Simulation summary

At the r2SCAN level, La6Ir4Ag in Cmcm shows a lanthanum 5d occupation number per atom of 2.1, a lanthanum 5d band centre (filled states only, Fermi level at zero) of -2.40 eV, a lanthanum 4f occupation number per atom of 0.2, a lanthanum 4f band centre (filled states only, Fermi level at zero) of -2.05 eV, an iridium 5d occupation number per atom of 8.1 and an iridium 5d band centre (filled states only, Fermi level at zero) of -2.37 eV. At the r2SCAN level, LaCoIn4 in Pmma shows an indium 5s occupation number per atom of 1.1, an indium 5s band centre (filled states only, Fermi level at zero) of -5.99 eV, an indium 5p occupation number per atom of 2.0 and an indium 5p band centre (filled states only, Fermi level at zero) of -3.45 eV. At the r2SCAN+rVV10 level, triclinic C10H4F4O2 in P-1, No. 2 shows a fluorine 2p occupation number per atom of 5.2 and an occupied F 2p band center relative to the valence band maximum of -5.84 eV. According to r2SCAN, rhombohedral Sc8P3Te4Se in R-3m, No. 166 has a tellurium 5p occupation number per atom of 4.7, a tellurium 5p band centre (filled states only, Fermi level at zero) of -3.88 eV, a selenium 4p occupation number per atom of 4.7 and a selenium 4p band centre (filled states only, Fermi level at zero) of -5.07 eV.